Computed values

With r2SCAN on HSE06 geometries, we obtain for a complex of a N vacancy and an Al substitutional on Si (V<sub>N</sub>–Al<sub>Si</sub>) in β-Si<sub>3</sub>N<sub>4</sub> (charge -1, spin 1/2, on the N site with 3 Si at a mean 1.73 Å, about Cs symmetry, nucleus: N with 3 Si at 1.72 to 1.75 Å, 4.55 Å from the atom with the most spin) a quadrupole coupling eQVzz/h of ¹⁴N of -2.07 MHz and a net spin on the atom (in its Voronoi cell) of 0.087 electrons. With r2SCAN on HSE06 geometries, we obtain for a complex of a H interstitial defect and a F interstitial defect (H<sub>i</sub>–F<sub>i</sub>) in alpha-GaN (charge +1, spin 1/2, about C1 symmetry, nucleus: N with 1 H at 1.02 Å and 2 Ga at 1.89 to 1.90 Å, with the most spin) (remark: a lower, rearranged state exists) a quadrupole coupling eQVzz/h of ¹⁴N of 2.70 MHz and a net spin on the atom (in its Voronoi cell) of 0.716 electrons.